Calculated properties

| Formula | Functional | Remark | Common logarithm of the rate constant of the forward reaction in s⁻¹ per site, at 200 °C and unit coverages | Common logarithm of the rate constant of the forward reaction in s⁻¹ per site, at 300 °C and unit coverages | Common logarithm of the rate constant of the forward reaction in s⁻¹ per site, at 400 °C and unit coverages | log10 of the backward rate constant in site⁻¹ s⁻¹ at 300 °C and unit coverages |
|---|---|---|---|---|---|---|
| CH3C(CH2)C(CH3)CHO* + O* -> CH3C(CH)C(CH3)CHO* + OH* on Ru (10-15) | harmonic transition-state theory on optB88-vdW//rev-vdW-DF2 | the same calculation in rev-vdW-DF2 missed its lab check on barriers | -6.9 | -3.4 | -0.9 | 3.1 |